Simulation summary

Task: estimate the GGA-PBEsol result for a neutral lanthanum-on-indium antisite defect in La<sub>3</sub>Rh<sub>2</sub>CuIn<sub>3</sub> (space group P31m) (supercell size: 27 atoms).
Answer: density of states within about 0.4 eV of the Fermi level 0.631 states/eV per atom

Task: estimate the r²SCAN+SOC result for Y<sub>6</sub>GaAs<sub>2</sub>Se<sub>3</sub> (space group C2/m).
Answer: density of states within about 0.4 eV of the Fermi level 0.278 states/eV per atom

Q: What does rev-vdW-DF2 give for the neutral zirconium vacancy in BaZrP<sub>2</sub> (space group R-3m) (supercell size: 28 atoms) (remark: doubtful: the average over energy may be far from the value at the Fermi level itself, and can even change the other way)?
A: The density of states within about 0.4 eV of the Fermi level is 0.509 states/eV per atom.

Task: estimate the GGA-PBEsol result for a neutral oxygen interstitial defect in NiAl (space group I4<sub>1</sub>/amd) (supercell size: 36 atoms).
Answer: density of states within about 0.4 eV of the Fermi level 0.276 states/eV per atom

Task: estimate the OFR2 result for Re substituting for Ag in L12 Pt3Ag (space group Pm-3m) (1 in 8).
Answer: density of states within about 0.4 eV of the Fermi level 0.913 states/eV per atom

Task: estimate the HSE03 result for Ti2FeIn (space group P-1).
Answer: density of states within about 0.4 eV of the Fermi level 0.527 states/eV per atom

Q: What does DFT-LDA give for N substituting for O (site 2 of 6) in MoW2O8 (space group Amm2) (6.25% N)?
A: The density of states within about 0.4 eV of the Fermi level is 0.209 states/eV per atom.

Q: What does HSE03 give for substitutional cobalt on the iridium site (next to 4 Ir and 4 Ni) in La<sub>2</sub>Ir<sub>5</sub>Ni<sub>5</sub> (space group Pmmm) (substitution level 1/10)?
A: The density of states within about 0.4 eV of the Fermi level is 0.629 states/eV per atom.

Q: What does HSEsol give for the neutral tin vacancy in CsSnSb (space group C2/m) (supercell size: 36 atoms)?
A: The density of states within about 0.4 eV of the Fermi level is 0.230 states/eV per atom.

Task: estimate the r²SCAN+SOC result for the neutral carbon vacancy in Lu<sub>5</sub>Ge<sub>3</sub>C (space group P6<sub>3</sub>/mcm) (supercell size: 36 atoms).
Answer: density of states within about 0.4 eV of the Fermi level 0.316 states/eV per atom

Q: What does r2SCAN meta-GGA give for Nb3Au (space group Pm-3n)?
A: The density of states within about 0.4 eV of the Fermi level is 1.152 states/eV per atom.

Q: What does GGA-PBEsol give for VMo5Ge2 (space group P-4m2)?
A: The density of states within about 0.4 eV of the Fermi level is 0.505 states/eV per atom.

Task: estimate the r²SCAN+SOC result for substitutional silver on the magnesium site (next to 9 In and 3 Mg) in Mg<sub>4</sub>In<sub>3</sub> (space group P6<sub>3</sub>/m) (substitution level 1/16).
Answer: density of states within about 0.4 eV of the Fermi level 0.371 states/eV per atom

Task: estimate the GGA-PBEsol result for MnAu<sub>5</sub>Al (space group P4/mmm).
Answer: density of states within about 0.4 eV of the Fermi level 0.416 states/eV per atom, spin polarisation near the Fermi level -22.27 %, largest spin moment on one atom 4.102 μB and orbital moment of the most magnetic element -0.019 μB

Task: estimate the optB88-vdW result for substitutional gallium on the boron site (6-fold site) in Nb<sub>7</sub>Ru<sub>6</sub>B<sub>8</sub> (space group P6/m) (substitution level 1/16).
Answer: density of states within about 0.4 eV of the Fermi level 0.449 states/eV per atom

Task: estimate the r2SCAN meta-GGA result for HfTi<sub>5</sub>In<sub>6</sub> (space group Immm).
Answer: density of states within about 0.4 eV of the Fermi level 0.732 states/eV per atom

Task: estimate the optPBE-vdW result for N substituting for S (site 5 of 8) in MoV3S8 (space group P1) (1 in 16).
Answer: density of states within about 0.4 eV of the Fermi level 0.494 states/eV per atom, spin polarisation near the Fermi level -5.38 %, net spin moment of the cell 2.999 μB and largest spin moment on one atom 0.810 μB

Task: estimate the HISS+SOC result for a neutral platinum-on-silicon antisite defect in YPtSi (space group Pnma) (supercell size: 24 atoms).
Answer: density of states within about 0.4 eV of the Fermi level 0.347 states/eV per atom

Task: estimate the GAM result for BaAgCuSb<sub>2</sub> (space group P4/nmm).
Answer: density of states within about 0.4 eV of the Fermi level 0.339 states/eV per atom

Task: estimate the HSE06 hybrid DFT result for the neutral platinum vacancy (site 3 of 3) in Ti<sub>2</sub>RuPt<sub>5</sub> (space group Pbam) (supercell size: 32 atoms).
Answer: density of states within about 0.4 eV of the Fermi level 0.402 states/eV per atom

Task: estimate the GGA-PBEsol result for the neutral rhodium vacancy in MnRh<sub>2</sub>TeO<sub>8</sub> (space group P2/m) (supercell size: 24 atoms) (remark: doubtful: the run may have ended in a false, metastable or unconverged electronic or spin state).
Answer: density of states within about 0.4 eV of the Fermi level 0.374 states/eV per atom, spin polarisation near the Fermi level 8.09 %, net spin moment of the cell 1.574 μB and largest spin moment on one atom 2.224 μB

Q: What does GGA-PBEsol give for Ba2PtCuZn6 (space group R-3m)?
A: The density of states within about 0.4 eV of the Fermi level is 0.511 states/eV per atom.

Task: estimate the GGA-PBEsol result for substitutional cadmium on the magnesium site in Ca<sub>2</sub>MgCu<sub>4</sub> (space group I4/mcm) (substitution level 1/4).
Answer: density of states within about 0.4 eV of the Fermi level 0.463 states/eV per atom

Q: What does GGA-PBEsol give for YScIn<sub>2</sub>N<sub>4</sub> (space group Cmmm)?
A: The density of states within about 0.4 eV of the Fermi level is 0.085 states/eV per atom.

Task: estimate the WC result for substitutional rhenium on the copper site in TiCu<sub>2</sub>Al (space group Fm-3m) (25% Re-doped).
Answer: density of states within about 0.4 eV of the Fermi level 0.547 states/eV per atom

Task: estimate the DFT-LDA result for Li<sub>2</sub>In<sub>4</sub>Bi<sub>2</sub>SeS<sub>3</sub> (space group C2) (remark: doubtful).
Answer: density of states within about 0.4 eV of the Fermi level 0.136 states/eV per atom

Q: What does vdW-DF give for substitutional sulfur on the nitrogen site (next to 2 Hf, 2 Ti and 2 Zr) in HfZr<sub>2</sub>TiN<sub>2</sub> (space group Amm2) (substitution level 1/8)?
A: The density of states within about 0.4 eV of the Fermi level is 0.510 states/eV per atom.

Q: What does r²SCAN+rVV10 give for Sc<sub>6</sub>GeSe<sub>2</sub>S<sub>3</sub> (space group C2/m)?
A: The density of states within about 0.4 eV of the Fermi level is 0.444 states/eV per atom.

Task: estimate the HSE06 hybrid DFT result for substitutional indium on the silicon site in Zr<sub>2</sub>Si (space group I4/mcm) (substitution level 1/8).
Answer: density of states within about 0.4 eV of the Fermi level 0.457 states/eV per atom

Task: estimate the DFT-LDA result for Sc2ZrGa9 (space group P4/mmm).
Answer: density of states within about 0.4 eV of the Fermi level 0.357 states/eV per atom

Q: What does r²SCAN+SOC give for ScPtGaAl (space group Cmc2<sub>1</sub>)?
A: The density of states within about 0.4 eV of the Fermi level is 0.367 states/eV per atom.

Q: What does HSE06 hybrid DFT give for TaTi<sub>3</sub>Mo<sub>2</sub> (space group P4/mmm)?
A: The density of states within about 0.4 eV of the Fermi level is 1.069 states/eV per atom.